DFT results

At the r2SCAN+rVV10 level, the band of the bend of OH bonded to Si (the higher in wavenumber of 2 such; one mode per cell) at the reacting site before the step Ta-O-H* + HfCl4 → Ta-O-HfCl3* + HCl (earlier: TaCl5 binds at O-H and loses Cl as HCl, then H2O replaces the grafted group's Cl with OH, releasing HCl (four times)) on α-cristobalite SiO2(101) with 4.9 single silanols per nm² (1.6 nm² cell) (remark: not checked against measurements) shows an infrared intensity (per cell, field normal to the surface) of 40 km/mol.